Computed values

## Li4S4Sn (I-42m)
PBEsol results
remark: doubtful
hole eff. mass (directional harmonic avg.): 0.750 m₀